First-principles data

Task: estimate the r²SCAN+rVV10 result for the NaPb4S5(310) surface (space group I4/m, tetragonal).
Answer: work function 4.89 eV

Task: estimate the DFT (r2SCAN) result for the SrBi3(100) surface (space group Pm-3m, cubic).
Answer: work function 4.08 eV

Q: What does DFT (r2SCAN) give for the MnFe4(010) surface (space group Fmmm, orthorhombic)?
A: The work function is 4.51 eV.

Q: What does DFT (r2SCAN) give for the La2PtSi2(001) surface (space group C2/m, monoclinic)?
A: The work function is 2.81 eV.

Task: estimate the DFT (r2SCAN) result for the MoNi8(411) surface (space group I4/mmm, tetragonal).
Answer: work function 4.76 eV

Task: estimate the DFT (r2SCAN) result for the La3BiTe2(110) surface (space group Cmmm, orthorhombic).
Answer: work function 2.74 eV

Task: estimate the r²SCAN+rVV10 result for the CaCu5-type SrCu5(11-21) surface.
Answer: work function 3.38 eV

Q: What does r²SCAN+rVV10 give for the MgSn2Bi2(010) surface (space group Cmc21, orthorhombic)?
A: The work function is 3.96 eV.